| Compound | Symmetry | System | Theory | Remark | Result |
|---|---|---|---|---|---|
| w-AlN | - | defect pair of the H interstitial and a Mg-for-Al substitution (H_i–Mg_Al), charge -1, spin 1/2, about Cs symmetry, nucleus: Al with 4 N at 1.87 to 1.90 Å, 4.0 Å from the atom with the most spin | r²SCAN on HSE06 geometries | this charge is never the stable one | quadrupole coupling eQVzz/h of ²⁷Al 1.95 MHz; net spin on the atom (in its Voronoi cell) 0.010 electrons |
| alpha-Al2O3 | R-3c | Cr on Al's site, charge +1, spin 1, about C1 symmetry, nucleus: Al with 6 O at 1.83 to 2.01 Å, 2.83 Å from the atom with the most spin, mean of 2 alike | PBEsol on HSE06 geometries | the sign means little, as η is near 1 | quadrupole coupling eQVzz/h of ²⁷Al -2.12 MHz |